- hydroxyl-covered m-HfO2(-111) with terminal OH at 2.3/nm², bridging OH at 2.3/nm² and H2O at 2.3/nm², surface O atom (bonded to 3 Hf, and to O of the adsorbate; 1.7 Å below the adsorbate-free surface's top heavy atom) beside adsorbed atomic O, surface coverage 0.76 nm⁻²: r2SCAN ΔSCF on r2SCAN+rVV10 geometries (remark: its lab check passed, but had no case like this; less sure, as electrons probably drifted into a level that the hole pulls down) O 1s BE (vs. E_vac of the adsorbate-free surface, one-point calibration to experiment) 537.25 eV, O 1s chemical shift referenced to the substrate's own O 1s line 2.51 eV, O 1s final-state shift vs. the substrate line 0.33 eV